DFT results

| Compound | System | Method | Remark | Result |
|---|---|---|---|---|
| bare C54 TiSi2(001) surface | reaction Ru(dmpd)2 → C14H21Ru* + H* (by C-H scission; Ru(dmpd)2 = bis(2,4-dimethylpentadienyl)ruthenium), 1.57 nm² of surface per supercell | RPBE//r²SCAN+rVV10 | r2SCAN+rVV10 missed its lab check on barriers; a higher saddle may lie on the way; crowded by its periodic images; includes a rearrangement of the surface; other bonds change too; the adsorbed molecule has a nearly broken bond; the slab has a lower form | activation barrier (from the adsorbed state) 1.14 eV |
| Cu2O(100) model of the Cu native oxide, with 5.6 bridging OH sites per nm² | reaction MoO2Br2 → MoO2Br* + Br* (with one of the surface's OH pulled off it and onto the Mo), 1.43 nm² of surface per supercell | r²SCAN+rVV10 | this method missed its lab check on barriers; an electron probably moves on adsorption | activation barrier (from the adsorbed state) 0.45 eV |
| (111) face of silicon with one hydrogen atom chemisorbed on every outermost atom | reaction Si-H* + SiH3(NiPr2) → Si-SiH3* + HNiPr2 (ligand exchange on a hydrogen-ended surface), simulation box cross-sectional area: 1.15 nm2 | HSE06-D3(BJ)//r²SCAN+rVV10 | not checked against measurements; a lower path may exist | activation barrier (from the adsorbed state) 0.97 eV; transition-state energy (relative to the separated reactants) 0.42 eV; reverse barrier (from the adsorbed products) 0.97 eV; overall barrier (largest rise from any state to a later one, desorption included) 0.97 eV |
| H-covered Si(110) surface, apart from the reacting sites | reaction AsH3(g) → AsH2* + H* (dissociative adsorption) at two bonded surface atoms (bare Ge and bare Ge), slab model with a 1.25 nm² lateral cell | RPBE//r²SCAN+rVV10 | r2SCAN+rVV10 missed its lab check on barriers | activation barrier (from the adsorbed state) 0.63 eV; transition-state energy (relative to the separated reactants) 0.62 eV; reverse barrier 1.69 eV |
| amorphous Al2O3 surface with an OH density of 7.2 nm⁻² | reaction SiMe3(NEt2) → SiMe3* + NEt2* (SiMe3(NEt2) = (diethylamino)trimethylsilane), 1.11 nm² of surface per supercell | ωB97M-V//r²SCAN+rVV10 | r2SCAN+rVV10 missed its lab check on barriers; one patch of a glass that a learned potential made; the slab has a lower form | activation barrier (from the adsorbed state) 1.45 eV; transition-state energy (relative to the separated reactants) 0.34 eV |
| α-quartz SiO2(0001) with 9.7 geminal silanols per nm² | reaction O-H* + SiMe3(NMe2) → O-SiMe3* + HNMe2 (first ligand exchange), slab model with a 1.44 nm² lateral cell | RPBE//r²SCAN+rVV10 | r2SCAN+rVV10 missed its lab check on barriers | activation barrier (from the adsorbed state) 1.05 eV; transition-state energy (relative to the separated reactants) 1.12 eV; reverse barrier (from the adsorbed products) 1.34 eV; overall barrier (largest rise from any state to a later one, desorption included) 1.12 eV |
| amorphous HfO2 with 6.7 OH per nm² | reaction C2H5S* → C2H4 + S* + H* at a full inhibitor layer of ethanethiol (bound by EtSH + OH* → C2H5S* + H2O; 3.3 per nm²), 1.19 nm² cell | rev-vdW-DF2//r²SCAN+rVV10 | r2SCAN+rVV10 missed its lab check on layers' densities and losses; one patch of a glass that a learned potential made; the reference surface relaxed to a lower form | activation barrier 1.96 eV; reaction energy (to the adsorbed products) 1.31 eV; reaction energy (to the separated products) 1.68 eV; desorption energy of the gaseous product 0.37 eV |
| clean Ge(001)-2×1, strained by +1.5% in its plane | reaction PH3(g) → PH2* + H* (dissociative adsorption) at the two atoms of one dimer (bare Ge and bare Ge), 2.64 nm² cell | rev-vdW-DF2//r²SCAN+rVV10 | r2SCAN+rVV10 missed its lab check on barriers | activation barrier (from the adsorbed state) 0.86 eV; transition-state energy (relative to the separated reactants) 0.03 eV; reverse barrier 1.24 eV |
| amorphous Ta2O5 with 4.7 OH per nm² | reaction HfCp(OMe)3 → HfC8H14O3(H)* (in which the surface's O-H bond parts, with what it took from the surface in brackets; HfCp(OMe)3 = (cyclopentadienyl)trimethoxohafnium), 1.27 nm² cell | rev-vdW-DF2//r²SCAN+rVV10 | r2SCAN+rVV10 missed its lab check on barriers; from a constrained structure, not a true saddle; includes a rearrangement of the surface; one patch of a glass that a learned potential made; the slab has a lower form | activation barrier (from the adsorbed state) -0.03 eV |
| H-terminated 4H-SiC(11-20) | reaction NH2(g) + H* → NH3(g) (abstraction by a radical) at a surface Si atom, slab model with a 1.07 nm² lateral cell | r²SCAN+rVV10 | this method missed its lab check on barriers; no saddle was found | activation barrier (from the start of the path) 0.00 eV; overall barrier (largest rise from any state to a later one, desorption included) 0.21 eV |
| bare Cu(111) | reaction C6H9* + H2O → hexyne + OH* at a full inhibitor layer of 3-hexyne (bound by hexyne → C6H9* + ½ H2; 2.7 per nm²), 1.48 nm² cell | RPBE//r²SCAN+rVV10 | r2SCAN+rVV10 missed its lab check on layers' densities and losses; a higher saddle may lie on the way | activation barrier (from the adsorbed state) 0.64 eV; transition-state energy (relative to the separated reactants) 0.82 eV |
| bare cobalt(0001) | reaction Ru(tmm)(CO)3 → C7H5O3Ru* + H* (by C-H scission; Ru(tmm)(CO)3 = tricarbonyl(trimethylenemethane)ruthenium), 0.84 nm² of surface per supercell | r²SCAN+rVV10 | this method missed its lab check on barriers; the adsorbed molecule has a nearly broken bond | activation barrier (from the adsorbed state) 0.63 eV |
| bare tungsten(110) | reaction HfCp(NMe2)3 → C11H22HfN3* + H* (by C-H scission; HfCp(NMe2)3 = (cyclopentadienyl)tris(dimethylamido)hafnium), 1.13 nm² of surface per supercell | optB88-vdW//r²SCAN+rVV10 | r2SCAN+rVV10 missed its lab check on barriers; crowded by its periodic images; the adsorbed molecule has a nearly broken bond | activation barrier (from the adsorbed state) 0.66 eV |
| β-Si3N4(0001) with 6.0 OH and 6.0 NH per nm² | reaction O-H* + Hf(NMe2)4 → O-Hf(NMe2)3* + HNMe2 (first ligand exchange), 1.50 nm² cell | r²SCAN+rVV10 | this method missed its lab check on barriers; no saddle was found; the barrier from the intact adsorbed state is unknown | activation barrier (from the start of the path) 0.00 eV; overall barrier (largest rise from any state to a later one, desorption included) 0.45 eV |
| TiN(111), with a full layer of O in the places of the next N, and H on one O in three, carrying the product of O-H* + RuCp2 → O-Ru(C5H5)* + CpH | reaction Ru(C5H5)* + H2 → RuH* + CpH, 0.93 nm² cell | rev-vdW-DF2//r²SCAN+rVV10 | not checked against measurements; a higher saddle may lie on the way; an unconfirmed saddle; its electronic state is in doubt; the saddle covers only an earlier part of the step | activation barrier (from the adsorbed state) 2.00 eV; transition-state energy (relative to the separated reactants) 1.89 eV |
| AlN(0001) with 75% of the surface Al atoms bearing NH2 and 25% bearing NH3 | reaction NH2* + BuPO3H2 → O2P(OH)Bu* + NH3 (BuPO3H2 = butylphosphonic acid), 1.00 nm² of surface per supercell | HSE06-D3(BJ)//r²SCAN+rVV10 | r2SCAN+rVV10 missed its lab check on barriers; a higher saddle may lie on the way; the polar slab has an unscreened field | activation barrier (from the adsorbed state) 2.85 eV; transition-state energy (relative to the separated reactants) 1.79 eV |
| InP(110) (clean surface) | reaction AsH2C(CH3)3(g) → AsHC(CH3)3* + H* (dissociative adsorption; AsHC(CH3)3 goes to the In atom and H to the P atom) at two top atoms that surface each other across a trough (bare In and bare P), simulation box cross-sectional area: 1.47 nm2 | rev-vdW-DF2//r²SCAN+rVV10 | r2SCAN+rVV10 missed its lab check on barriers | activation barrier (from the adsorbed state) 0.37 eV; transition-state energy (relative to the separated reactants) -0.49 eV; reverse barrier 0.26 eV |
| bare molybdenum(110) | reaction Ru(dmbd)(CO)3 → Ru(dmbd)(CO)2* + CO* (Ru(dmbd)(CO)3 = tricarbonyl(2,3-dimethylbutadiene)ruthenium), 1.12 nm² of surface per supercell | r²SCAN+rVV10 | this method missed its lab check on barriers; a lower path may exist | activation barrier (from the adsorbed state) 0.38 eV; transition-state energy (relative to the separated reactants) -5.22 eV |
| MgSiO3 with an amorphous structure | reaction Si-O + NH3 → Si-NH2 + H-O of one molecule with one Si-O bond, at the bond giving the lowest saddle point located | r²SCAN+rVV10 | barely checked against measurements; a learned potential made the glass; probably about 0.2 eV too low, to judge by coupled cluster on molecules; the search is unsure in glasses with a metal; the attacked bond doesn't fully break; a higher saddle may lie on the way; includes the molecule's move from another atom, where it may react more easily | activation barrier (from the molecule's lowest state beside the bond) 1.49 eV |
| adsorbate-free Ir(111) | reaction Cl* + AlMe2* → AlMe2Cl (ligand's removal by a reducing agent's fragment; following AlMe2Cl → AlMe2* + Cl*; the grafted Al is bonded to three Ir of the surface), slab model with a 1.02 nm² lateral cell | RPBE//r²SCAN+rVV10 | not checked against measurements | activation barrier 0.04 eV; reverse barrier (from the adsorbed products) 0.28 eV; overall barrier (largest rise from any state to a later one, desorption included) 0.68 eV |
| hydroxylated m-ZrO2(-111) with 4.5 bridging OH/nm² | reaction C4H9O2* + H2O → C4H10O2 + OH* at a full inhibitor layer of butanal (bound by butanal + H* → C4H9O*; 3.0 per nm²), 1.33 nm² of surface per supercell | HSE06-D3(BJ)//r²SCAN+rVV10 | r2SCAN+rVV10 missed its lab check on layers' densities and losses; a higher saddle may lie on the way | activation barrier (from the adsorbed state) 1.29 eV; transition-state energy (relative to the separated reactants) 0.08 eV |
| otherwise clean Si0.75Ge0.25(001)(2×1) | reaction Cl* + H* → HCl(g) (recombinative desorption) at neighbouring atoms of two dimers in one row (Si-Cl and Si-H), slab model with a 2.41 nm² lateral cell | rev-vdW-DF2//r²SCAN+rVV10 | r2SCAN+rVV10 missed its lab check on barriers; no saddle was found; one random arrangement of the alloy | activation barrier 2.43 eV |